Computed values

## Ag2CdGeSeS3 [Cm]
the study of doping limits (r2SCAN, against HSE06's band edges) results
n-type doping limit below the conduction band minimum: 0.26 eV
p-type dopability limit above the valence band edge: 0.35 eV

## ordered PbSe<sub>0.25</sub>S<sub>0.75</sub> [R-3m, rhombohedral]
the study of doping limits (r2SCAN, against HSE06's band edges) results
n-type doping limit below the conduction band minimum: -0.203 eV
p-type dopability limit above the valence band edge: -0.49 eV

## CdAlBiTe [R3m, rhombohedral]
the study of doping limits (r2SCAN+rVV10, against HSE06's band edges) results
n-type doping limit below the conduction band minimum: -0.40 eV
p-type dopability limit above the valence band edge: 0.21 eV

## stannite-type Cu₂ZnGeS₄
the study of doping limits (r2SCAN, against HSE06's band edges) results
n-type doping limit below the conduction band minimum: 0.80 eV
p-type dopability limit above the valence band edge: 0.21 eV

## Mg<sub>2</sub>InTaO<sub>6</sub> [R3, rhombohedral]
the study of doping limits (r2SCAN, against HSE06's band edges) results
n-type doping limit below the conduction band minimum: 1.79 eV
p-type dopability limit above the valence band edge: 2.07 eV
min(n-type doping limit below CBM, p-type doping limit above VBM): 1.79 eV

## BiVO<sub>4</sub> [Pbcn, orthorhombic]
the study of doping limits (r2SCAN, against HSE06's band edges) results
n-type doping limit below the conduction band minimum: 0.33 eV
p-type dopability limit above the valence band edge: 1.47 eV

## ordered CdTe<sub>0.75</sub>Se<sub>0.25</sub> [Pmm2, orthorhombic]
the study of doping limits (r2SCAN+rVV10, against HSE06's band edges) results
n-type doping limit below the conduction band minimum: -0.47 eV
p-type dopability limit above the valence band edge: -0.21 eV
min(n-type doping limit below CBM, p-type doping limit above VBM): -0.47 eV

## Ag2CdSiTe3S [Cm]
the study of doping limits (r2SCAN+rVV10, against HSE06's band edges) results
n-type doping limit below the conduction band minimum: 0.76 eV
p-type dopability limit above the valence band edge: 0.04 eV

## Cd4BeTe5 [P3m1]
the study of doping limits (r2SCAN+rVV10, against HSE06's band edges) results
n-type doping limit below the conduction band minimum: 0.63 eV

## Ca<sub>2</sub>LaTaO<sub>6</sub> [Pc, monoclinic]
the study of doping limits (r2SCAN, against HSE06's band edges) results
n-type doping limit below the conduction band minimum: 1.37 eV
p-type dopability limit above the valence band edge: 2.20 eV
min(n-type doping limit below CBM, p-type doping limit above VBM): 1.37 eV

## HgSb<sub>4</sub>Te<sub>7</sub> [P-3m1, trigonal]
the study of doping limits (r2SCAN+rVV10, against HSE06's band edges) results
n-type doping limit below the conduction band minimum: 0.106 eV

## As<sub>4</sub>Te<sub>4</sub> [P2<sub>1</sub>/c, monoclinic]
the study of doping limits (r2SCAN+rVV10, against HSE06's band edges) results
n-type doping limit below the conduction band minimum: 0.22 eV